First-principles data

monoclinic Fe2P2O7 [C2/m], Ge replacing P, 1/6 substitution by optB86b-vdW (remark: doubtful: it includes the strain energy of another functional's geometry) => substitution energy 1.54 eV
InAlP2 [Pm], Se substituting for P (site 1 of 6), 1 in 12 by WC (remark: doubtful: it includes the strain energy of another functional's geometry) => substitution energy 0.30 eV
orthorhombic In4NP3 [Amm2], Si replacing In (next to 4 P), 1/16 substitution by PET-OMat-S (machine-learned potential) => substitution energy -0.88 eV
wurtzite InAs [P63mc], Cd substituting for In, 1 in 18 by SevenNet-0 (machine-learned potential) => substitution energy 0.04 eV